DFT-PBEsol gives the bcc iron(111) surface (4.9 Å thick) a vacuum work function of 3.99 eV. Experimentally, it has a work function of 4.81 eV (bcc, single crystal, (111) face, photoemission).

hybrid DFT (HSE06) gives V_Te× (3-fold site) in rhombohedral GeSb₂Se₂Te₂ (R3m) (periodic cell with 28 atoms) a computed largest gap near E_F of 0.415 eV and a computed electronic gap between occupied and empty levels of 0.415 eV.

DFT-PBEsol gives the (10-10) surface of 2H-CuGaO2 (P63/mmc) (7.6 Å film) an electron affinity of 4.21 eV.

DFT-PBE gives a neutral Te vacancy in wurtzite CdTe (P63mc) (36-atom cell) an average nearest-neighbor outward relaxation at the defect site of -0.307 angstrom and a largest displacement magnitude among host-lattice atoms of 0.761 angstrom.